Crystal & Space group & System & Functional & net unpaired spin on all indium atoms combined [electrons] & net unpaired spin on all oxygen atoms combined [electrons] \\
\hline
bixbyite In2O3 & No. 206 & In vacancy defect, S = 1/2 center of charge 0 and roughly C2 symmetry, on the In site coordinated by 6 O at 2.19 Å on average & r²SCAN on HSE06 geometries & -0.01 & 1.01 \\